First-principles data

| crystal | case | method | shortest bond from adsorbate Hf to surface Co [Å] |
|---|---|---|---|
| Co(0001) with adsorbed HfI₄ and no other surface species or termination layer | coverage 1.19 per nm², intact | vdW-DF2 | 2.35 |